First-principles data

* CHI3 in P6_3, hexagonal, at 8 GPa: r2SCAN+D3(BJ) (remark: doubtful) hole effective mass (harmonic mean over directions) 0.476 mₑ